- reaction Ru(EtCp)(dmpd)* → Ru(EtCp)* + dmpd* on Ru(10-15) precovered with 11.8 H per nm², 1.69 nm² cell, dmpd: 2,4-dimethylpentadienyl: harmonic transition-state theory on RPBE//rev-vdW-DF2 (remark: may be too fast, as any rise to the separated fragments isn't counted; the reactant is unbound in this method, so this means little) log10 of the rate constant of the forward reaction in s⁻¹ at 200 °C 8.7, log10 of the rate constant of the forward reaction in s⁻¹ at 300 °C 9.5, log10 of the rate constant of the forward reaction in s⁻¹ at 400 °C 10.0
- reaction cyclo[C(CH2CH3)CH2CHCHCHCH]* → PhEt* + H* on Mo(321), PhEt: ethylbenzene: harmonic transition-state theory on r2SCAN+rVV10//rev-vdW-DF2 (remark: the same calculation in rev-vdW-DF2 missed its lab check on barriers) log10 of the rate constant of the forward reaction in s⁻¹ at 200 °C 10.9, log10 of the rate constant of the forward reaction in s⁻¹ at 300 °C 11.4, log10 of the rate constant of the forward reaction in s⁻¹ at 400 °C 11.8, log10 of the reverse rate coefficient in s⁻¹ per surface site at 300 °C, for unit coverages of the reacting species 2.8